Computed values

ωB97M-V//ωB97X-D3(BJ) run on the gas-phase dissociation BH3(PMe3) → BH2(PMe3) + H (remark: not checked against measurements) finished: bond dissociation energy at 0 K = 3.98 eV
B2GP-PLYP-D3(BJ)//ωB97X-D3(BJ) run on gas-phase dissociation SnH2Me → SnH2 + CH3 (remark: not checked against measurements) finished: bond dissociation energy at 0 K = 1.67 eV
B2GP-PLYP-D3(BJ)//ωB97X-D3(BJ) run on the gas-phase dissociation ZnCl(hfac) → ZnCl + hfac, hfac: hexafluoroacetylacetonato (remark: not checked against measurements) finished: bond dissociation energy at 0 K = 4.44 eV
ωB97M-V//ωB97X-D3(BJ) run on the gas-phase dissociation Ni(PF3)2 → Ni(PF3) + PF3 (remark: not checked against measurements) finished: bond dissociation energy at 0 K = 1.53 eV
ωB97M-V//ωB97X-D3(BJ) run on gas-phase dissociation Sb(OMe)3 → Sb(OMe)2 + OCH3 (remark: not checked against measurements) finished: bond dissociation energy at 0 K = 3.18 eV
B2GP-PLYP-D3(BJ)//ωB97X-D3(BJ) run on the gas-phase dissociation AlCl2(AsH3) → AlCl2 + AsH3 (remark: not checked against measurements) finished: bond dissociation energy at 0 K = 0.44 eV
ωB97M-V//ωB97X-D3(BJ) run on HCOCl → CHCl + O (gas phase) (remark: not checked against measurements; a ground state's spin is unsure) finished: bond dissociation energy at 0 K = 7.73 eV
ωB97M-V//ωB97X-D3(BJ) run on the gas-phase dissociation i-C3F7I → CF3CICF3 + F, parent molecule: heptafluoro-2-iodopropane (remark: not checked against measurements) finished: bond dissociation energy at 0 K = 4.45 eV
B2GP-PLYP-D3(BJ)//ωB97X-D3(BJ) run on CF3CH2OH → CF3CHOH + H (gas phase), parent molecule: 2,2,2-trifluoroethanol (remark: not checked against measurements) finished: bond dissociation energy at 0 K = 3.99 eV
B2GP-PLYP-D3(BJ)//ωB97X-D3(BJ) run on gas-phase dissociation SiH2(NEt2) → SiH2 + NEt2 (remark: not checked against measurements) finished: bond dissociation energy at 0 K = 3.02 eV
CCSD(T)//ωB97X-D3(BJ) run on gas-phase dissociation GaMe(NMe3) → GaMe + NMe3 (remark: not checked against measurements) finished: bond dissociation energy at 0 K = 0.50 eV
CCSD(T)//ωB97X-D3(BJ) run on the gas-phase dissociation SF4Br → SF4 + Br (remark: not checked against measurements; a species has a lower, rearranged form; the neutral has a lower form) finished: bond dissociation energy at 0 K = -0.87 eV
r²SCAN-D4//ωB97X-D3(BJ) run on the gas-phase dissociation Nb(NtBu)F3 → Nb(NtBu)F2 + F (remark: not checked against measurements) finished: bond dissociation energy at 0 K = 6.25 eV
r²SCAN-D4//ωB97X-D3(BJ) run on loss of one Ir atom from Ir(SiH3) to give SiH3 in the gas phase (remark: not checked against measurements) finished: bond dissociation energy at 0 K = 3.14 eV
B2GP-PLYP-D3(BJ)//ωB97X-D3(BJ) run on gas-phase dissociation GaH2(OiPr) → GaH2 + OiPr (remark: not checked against measurements) finished: bond dissociation energy at 0 K = 4.18 eV
CCSD(T)//ωB97X-D3(BJ) run on gas-phase dissociation HfF3(NMe2) → HfF2(NMe2) + F (remark: not checked against measurements) finished: bond dissociation energy at 0 K = 6.89 eV
PBE0-D3(BJ)//ωB97X-D3(BJ) run on the gas-phase dissociation Ti(O)H2 → Ti(O)H + H (remark: not checked against measurements) finished: bond dissociation energy at 0 K = 2.51 eV
PBE0-D3(BJ)//ωB97X-D3(BJ) run on gas-phase dissociation SiMe3(NiPr2) → SiMe3 + NiPr2 (remark: not checked against measurements) finished: bond dissociation energy at 0 K = 3.71 eV
ωB97M-V//ωB97X-D3(BJ) run on the gas-phase dissociation CFCl2 → CFCl + Cl (remark: not checked against measurements) finished: bond dissociation energy at 0 K = 2.48 eV
CCSD(T)//ωB97X-D3(BJ) run on loss of one Pd atom from Pd(O2CH) to give O2CH in the gas phase (remark: not checked against measurements) finished: bond dissociation energy at 0 K = 3.17 eV
r²SCAN-D4//ωB97X-D3(BJ) run on loss of CO from FeCl2(CO) to give FeCl2 in the gas phase (remark: not checked against measurements) finished: bond dissociation energy at 0 K = 0.76 eV
B2GP-PLYP-D3(BJ)//ωB97X-D3(BJ) run on the gas-phase dissociation RhCp(CO)(py) → RhCp(CO) + pyridine, py: pyridine (remark: not checked against measurements; a ground state's spin is unsure) finished: bond dissociation energy at 0 K = 1.65 eV
ωB97M-V//ωB97X-D3(BJ) run on NHF2 → NF2 + H (gas phase) (remark: not checked against measurements) finished: bond dissociation energy at 0 K = 3.09 eV
CCSD(T)//ωB97X-D3(BJ) run on gas-phase dissociation InCl2(OMe) → InCl(OMe) + Cl (remark: not checked against measurements) finished: bond dissociation energy at 0 K = 3.72 eV
B2GP-PLYP-D3(BJ)//ωB97X-D3(BJ) run on gas-phase dissociation Ta(NtBu)(NEt2)2 → Ta(NEt2)2 + NtBu (remark: not checked against measurements) finished: bond dissociation energy at 0 K = 6.17 eV
r²SCAN-D4//ωB97X-D3(BJ) run on gas-phase dissociation Zr(NH2)3(NMe2) → Zr(NH2)3 + NMe2 (remark: not checked against measurements) finished: bond dissociation energy at 0 K = 3.48 eV
ωB97M-V//ωB97X-D3(BJ) run on the gas-phase dissociation Ta(NH2)5 → Ta(NH2)4 + NH2 (remark: not checked against measurements) finished: bond dissociation energy at 0 K = 3.54 eV
B2GP-PLYP-D3(BJ)//ωB97X-D3(BJ) run on gas-phase dissociation TaCl4(OPh) → TaCl4 + OPh (remark: not checked against measurements; spin-contaminated) finished: bond dissociation energy at 0 K = 3.68 eV
CCSD(T)//ωB97X-D3(BJ) run on the gas-phase dissociation SiMe2(nPr) → SiMe2 + nPr (remark: not checked against measurements) finished: bond dissociation energy at 0 K = 2.51 eV
ωB97M-V//ωB97X-D3(BJ) run on loss of one Rh atom from Rh(PH3) to give PH3 in the gas phase (remark: not checked against measurements; a ground state's spin is unsure; an atom's spin-orbit lowering may be too small) finished: bond dissociation energy at 0 K = 1.90 eV
r²SCAN-D4//ωB97X-D3(BJ) run on the gas-phase dissociation InF2I → InF2 + I (remark: not checked against measurements) finished: bond dissociation energy at 0 K = 2.53 eV
PBE0-D3(BJ)//ωB97X-D3(BJ) run on the gas-phase dissociation AlCl(NMe3) → Al(NMe3) + Cl (remark: not checked against measurements) finished: bond dissociation energy at 0 K = 5.05 eV